| compound | symmetry | method | 1D u$_{rms}$(Pr) at 298 K [Å] | 1D u$_{rms}$(Br) at 298 K [Å] |
|---|---|---|---|---|
| Pr2Br5 | P21/m | r2SCAN+rVV10 | 0.108 | 0.118 |